DFT results

1. beta-gallium(III) oxide, complex of substitutional iron on the gallium site and substitutional lithium on the gallium site, charge +1, spin 3, on the Ga site with 4 O at a mean 1.84 Å and the Ga site with 6 O at a mean 2.00 Å, about C1 symmetry, nucleus: O with 2 Ga at 1.89 to 2.01 Å and 1 Li at 1.92 Å, 3.54 Å from the atom with the most spin: HSE06 isotropic ¹⁷O hyperfine coupling a -10.3 MHz, axial ¹⁷O hyperfine coupling b (A∥ = a + 2b) -20.7 MHz, quadrupole coupling eQVzz/h of ¹⁷O -12.1 MHz, field-gradient asymmetry η 0.53, net spin on the atom (in its Voronoi cell) 0.809 electrons, net s spin on the atom (in its PAW sphere) 0.014 electrons
2. polar orthorhombic hafnia (Pca2_1), complex of substitutional nitrogen on the oxygen site and substitutional nitrogen on the oxygen site, charge +3, spin 1/2, on the O site with 3 Hf at a mean 2.10 Å and the O site with 4 Hf at a mean 2.18 Å, about C1 symmetry, nucleus: O with 3 Hf at 2.02 to 2.10 Å, 2.87 Å from the atom with the most spin: HSE06 (remark: the electron may be partly the host's own) isotropic ¹⁷O hyperfine coupling a -6.58 MHz, axial ¹⁷O hyperfine coupling b (A∥ = a + 2b) -2.47 MHz, net spin on the atom (in its Voronoi cell) 0.014 electrons, net s spin on the atom (in its PAW sphere) 0.001 electrons, net p spin on the atom (in its PAW sphere) 0.011 electrons
3. m-zirconium dioxide, substitutional indium on the zirconium site, charge 0, spin 1/2, about C1 symmetry, nucleus: O with 2 Zr at 2.02 to 2.15 Å and 1 In at 2.12 Å, 3.04 Å from the atom with the most spin: r2SCAN on HSE06 geometries (remark: a lower, rearranged state exists; in a test radical the isotropic part was over 25% off the all-electron value) isotropic ¹⁷O hyperfine coupling a -3.10 MHz, axial ¹⁷O hyperfine coupling b (A∥ = a + 2b) -4.20 MHz
4. theta-aluminum oxide (C2/m), complex of substitutional nitrogen on the oxygen site and substitutional nitrogen on the oxygen site, charge +1, spin 1/2, on the O site with 3 Al at a mean 1.79 Å and the O site with 3 Al at a mean 1.79 Å, about C2h symmetry, nucleus: O with 3 Al at 1.76 to 1.88 Å, 2.96 Å from the atom with the most spin, mean of 4 alike: r2SCAN on HSE06 geometries (remark: this charge is never the stable one; in a test radical the isotropic part was over 25% off the all-electron value) isotropic ¹⁷O hyperfine coupling a -1.14 MHz, axial ¹⁷O hyperfine coupling b (A∥ = a + 2b) -1.73 MHz
5. HfZrO4 (Pc), Ta on Hf's site next to interstitial O, polar orthorhombic phase, Hf and Zr in alternate (001) planes, charge -2, spin 1/2, about C1 symmetry, nucleus: O with 1 Ta at 2.00 Å, 1 Zr at 2.10 Å, 2 Hf at 2.13 to 2.76 Å and 1 O at 2.27 Å, part of the defect, 2.0 Å from the atom with the most spin: r2SCAN on HSE06 geometries (remark: in a test radical the isotropic part was over 25% off the all-electron value) isotropic ¹⁷O hyperfine coupling a -0.88 MHz, axial ¹⁷O hyperfine coupling b (A∥ = a + 2b) -3.81 MHz
6. bixbyite yttria, complex of substitutional germanium on the yttrium site and hydrogen in an interstitial position, charge -1, spin 1/2, on the Y site with 6 O at a mean 2.28 Å, about C1 symmetry, nucleus: O with 3 Y at 2.17 to 2.24 Å, 3.18 Å from the atom with the most spin: HSE06 (remark: this charge is never the stable one) isotropic ¹⁷O hyperfine coupling a -9.76 MHz, axial ¹⁷O hyperfine coupling b (A∥ = a + 2b) -2.71 MHz, quadrupole coupling eQVzz/h of ¹⁷O 0.77 MHz, field-gradient asymmetry η 0.83, net spin on the atom (in its Voronoi cell) 0.020 electrons, net s spin on the atom (in its PAW sphere) 0.001 electrons
7. low quartz (silicon dioxide), complex of substitutional boron on the silicon site and lithium in an interstitial position, charge -1, spin 1/2, about C1 symmetry, nucleus: O with 2 Si at 1.60 to 1.70 Å, 1.7 Å from the atom with the most spin: PBEsol on HSE06 geometries (remark: this charge is never the stable one) isotropic ¹⁷O hyperfine coupling a -121 MHz, axial ¹⁷O hyperfine coupling b (A∥ = a + 2b) -19.1 MHz, quadrupole coupling eQVzz/h of ¹⁷O -4.17 MHz, net spin on the atom (in its Voronoi cell) 0.140 electrons